Computed values

With rev-vdW-DF2, we obtain for Ru(CH3NC(CH3)NCH2)(Me-amd)(CO)2 adsorbed on Al-terminated RuAl(100) (Me-amd: N,N'-dimethylacetamidinate) (remark: some starts fell apart, so it may be short-lived) a minimum bond length from adsorbed-species ruthenium to surface aluminum of 2.83 Å, a minimum bond length from adsorbed-species carbon to surface aluminum of 2.06 Å, a minimum bond length from adsorbed-species nitrogen to surface aluminum of 1.97 Å, a maximum Ru–N bond distance in the adsorbate of 2.28 Å, a maximum C–N bond distance in the adsorbate of 1.53 Å and an intra-adsorbate C–C bond length of 1.51 Å.